First-principles data

We ran r²SCAN+rVV10 on the 6-cation-layer rutile (P42/mnm) TiO2(110) slab in vacuum (2 × 1 lateral supercell, no passivation, In_Ti ×2 and V_O ×1 per 38 Å² cell, dopants in the outermost cation plane) (remark: not checked against measurements) and found that its mean effective co-ordination number of indium is 5.0, its ⟨d_bond⟩ of In is 2.132 Å, its average atoms-in-molecules (AIM) charge on indium is 1.94 e, its min. In–In pair distance is 3.17 Å, its minimum In–oxygen vacancy separation is 1.44 Å and its mean Δ(bond vector) far from dopants is 0.01 Å.